Computed values

- Pd21Ge8 (I41/a), (100) surface, ending in PdGe over 2 Pd and, on the other side, ending in Ge over Pd: DFT-r2SCAN mean surface energy γ 1.44 J m⁻², average isotropic surface stress (positive = tensile) 1.4 N/m
- CsSO3F (P21/c), (100) surface, ending in O over O and CsS: DFT-r2SCAN outward relaxation of surface O atoms relative to the slab center -0.13 Å
- α-PbO2-type SnO2, O self-interstitial (O_i), in the growth that favours it most: r2SCAN with HSE06 band edges defect formation energy at mid-gap 4.01 eV
- Y2Ru2In (Immm), (101) surface, ending in half a plane of In over Y: DFT-r2SCAN outward relaxation of surface In atoms relative to the slab center -0.14 Å
- PbFCl-type NdSF, antisite F on the S sublattice (F_S), in the growth that favours it most: r2SCAN with HSE06 band edges (remark: further charges may be stable) defect formation energy at mid-gap -0.65 eV
- Zn2Sn2Sb3P(001) (#5), half a layer of Sb termination above Zn, from the bulk band edges: r2SCAN+rVV10 electron affinity χ 4.24 eV
- Mg3MoN4 (#31), neutral Mg-site vacancy (V_Mg), site 2a at 0 0.16 0, Mg-rich: DFT-r2SCAN E_f 6.98 eV
- 4H-SiC (#186), Cl–Be defect pair (Cl_C–Be_Si): DFT-HSE06 Eb for Be_Si^{-2} + Cl_C^{+3} ⇌ (Be_Si–Cl_C)^{+1} (energy cost of separating the pair) 4.51 eV, Eb for Be_Si^{-2} + Cl_C^{+2} ⇌ (Be_Si–Cl_C)^{0} (energy cost of separating the pair) 3.72 eV, Eb for Be_Si^{-2} + Cl_C^{+1} ⇌ (Be_Si–Cl_C)^{-1} (energy cost of separating the pair) 3.06 eV
- Cs3Tb2DyS6 (C2/m), Cs on Tb's site: r2SCAN+rVV10 with HSE06 band edges (remark: further charges may be stable) zero-phonon line (ZPL) for electron capture at q = -1 1.83 eV, relaxation energy for electron capture in charge state -1 0.51 eV, mean energy of the phonons coupled to electron capture by a center of charge -1 20 meV, HR factor S, lower limit (e⁻ capture, charge state -1) 25.6, classical barrier height Eb for radiationless electron capture at defect charge -1 0.86 eV, peak emission energy Eem for electron capture at charge -1 (if radiative) 1.32 eV
- Li3TlTiS4 (#215), Eu-on-Li substitution (Eu_Li): r2SCAN+rVV10 with HSE06 band edges N_unpaired (q = +2) 6, N_unpaired (q = +1) 7, N_unpaired (q = 0) 8, N_unpaired (q = -1) 7
- Hf2(CN2)N2 (#164), N-site vacancy (V_N), site 2d at 1/3 2/3 0.61: DFT-HSE06 (remark: further charges may be stable) transition level ε(-1/-3) measured from the VBM 3.53 eV, transition level ε(-1/-3) measured down from the CBM 0.02 eV
- HfZrO4 (#7), Ti–La defect pair (Ti_Hf–La_Hf), an ordered alloy: DFT-HSE06 Eb for Fermi level in the middle of the gap (energy cost of separating the pair) 0.26 eV, Eb for Fermi level at the conduction band minimum (energy cost of separating the pair) -0.19 eV, Eb for neutral pair from neutral constituents (energy cost of separating the pair) 0.34 eV